Crystal  System  Functional  Ni 4s character of the excess-electron orbital in the fragmented anion [%]  Ni 3d character of the excess-electron orbital in the fragmented anion [%]  Excess-electron orbital weight outside the occupied shells of the isolated atoms (dissociated anion) [%]  RMS radius of the excess-electron orbital in the fragmented anion [Å]
gaseous Ni(PH3)  name: (phosphine)nickel  ωB97M-V//ωB97X-D3(BJ)  51  40  5  2.0